Simulation summary

Cu2Hg3Ga2S2Cl6 (space group P-1) was studied in HSEsol, of the electrons alone, at long wavelengths, where its birefringence equals 0.681 and its refractive index equals 2.079.
BeS₂ (space group Pa3̄) was studied in HSE06, of the electrons alone, at long wavelengths, where its birefringence equals 0.000 and its refractive index equals 2.776.
Within r2SCANh, of the electrons alone, at long wavelengths, GaTh₃N₅ (space group P4/ncc) is found to have a birefringence of 0.014 and a refractive index of 2.753.
CsYSnS4 (space group P-1) was studied in HSEsol, of the electrons alone, at long wavelengths, where its birefringence equals 0.407 and its refractive index equals 2.108.
Within r2SCAN, of the electrons alone, at long wavelengths, TlYO₃ (space group P6₃cm) is found to have a birefringence of 0.143 and a refractive index of 2.214.
In experiments on Lu2Si2O7 (C2/m), the refractive index is 1.74 (Ce-doped). Within r2SCAN0, of the electrons alone, at long wavelengths, Lu₂Si₂O₇ (space group P3̄1m) is found to have a birefringence of 0.113 and a refractive index of 1.614.
Cr₂P₂O₇ (space group C2/c) was studied in PBEsol+U, of the electrons alone, at long wavelengths, where its birefringence equals 0.082 and its refractive index equals 1.795.
AuSi₂AsP₂ (space group Cmc2₁) was studied in HSEsol, of the electrons alone, at long wavelengths, where its birefringence equals 0.105 and its refractive index equals 3.717.